compound & space group & system & method & remark & result \\
\hline
Cm(CO3)F & P-62m & - & DFT (r2SCAN) & - & mean atomic volume 11.8 Å³/atom \\
monoclinic Na₃NdPm₂Te₆ & C2/m & - & r2SCAN+rVV10 & 4f levels left out & distance to the convex hull 0.0 meV/atom; theoretical density 5.39 g/cm^3; formation energy with SOC -1.566 eV per atom \\
monoclinic KCr₃O₈ & C2/m & - & r2SCAN+U shifted to the HSE06 gap & - & refractive index extrapolated to infinite wavelength 2.10; electronic part of the relative permittivity (εel) 4.40; refractive index at 589 nm 2.22; birefringence in the long-wavelength limit 0.047; birefringence at 589 nm 0.088; Abbe number 11 \\
rhombohedral Ca₄Ag₂Au & R-3m & - & DFT (r2SCAN) & - & mean atomic volume 27.8 Å³/atom \\
tetragonal Mn₂NiPd₉ & P4/mmm & - & DFT (r2SCAN) & - & magnetization M 1.01 μ_B/atom \\
Gd4Ni2Zn3 & P2/m & 155Gd Mössbauer spectrum & DFT (r2SCAN) & - & ⟨δ⟩ relative to the SmPd₃ source 0.18 mm/s \\
orthorhombic Sr₁₁InP₉ & Iba2 & - & r2SCAN+rVV10 & - & mean atomic volume 27.1 Å³/atom \\
orthorhombic Ca₂InSn₃ & Cmmm & - & DFT (r2SCAN) & - & mean atomic volume 26.9 Å³/atom \\
monoclinic Na₂SnIr₂S₆ & C2/m & - & DFT (r2SCAN) & - & avg. Bader vol. (Na) 9.7 Å^3; avg. Bader vol. (Sn) 15.3 Å^3; avg. Bader vol. (Ir) 15.9 Å^3; avg. Bader vol. (S) 26.2 Å^3 \\
monoclinic nickel(II) perrhenate & C2/m & - & r2SCAN+U+rVV10 shifted to the HSE06 gap & - & principal refractive index at 589 nm (axis inclined 42° to c) 2.09; n (E ∥ b, λ = 589 nm) 2.11; refractive index at 589 nm for light polarized at 43° to a 2.11 \\
cubic Mn₃B₇O₁₃Br & - & - & r2SCAN+U & - & electric field gradient (EFG) Vzz at manganese nuclei 10.7 ×10²¹ V/m²; manganese electric field gradient (EFG) asymmetry parameter 0.00; magnitude of CQ(Mn) 85.7 MHz; maximum manganese nuclear quadrupole resonance (NQR) frequency 25.7 MHz; electric field gradient (EFG) Vzz at bromine nuclei -0.052 ×10²¹ V/m²; bromine electric field gradient (EFG) asymmetry parameter 0.00 \\
tetragonal Y₂GeSe & I4₁/amd & - & r2SCAN+rVV10 & - & σ_abs/V for a small spherical nanoparticle in water at λ = 400–700 nm 15 μm²/μm³; σ_abs/V for a small spherical nanoparticle in water at λ = 700–1350 nm 6.5 μm²/μm³ \\